harmonic transition-state theory on r²SCAN+rVV10//rev-vdW-DF2 predicts that breakdown of Co(CH2CCH2)(CO)3 already adsorbed on cobalt (0001) into Co(CH2CCH2)(CO)2* and CO* (remark: the same calculation in rev-vdW-DF2 missed its lab check on barriers; its magnetic state may differ from rev-vdW-DF2's) has a base-10 logarithm of the forward reaction rate constant in s⁻¹ at 200 °C of 10.5, a base-10 logarithm of the forward reaction rate constant in s⁻¹ at 300 °C of 11.0, a base-10 logarithm of the forward reaction rate constant in s⁻¹ at 400 °C of 11.3 and a log10 of the backward rate constant in site⁻¹ s⁻¹ at 300 °C and unit coverages of 9.7.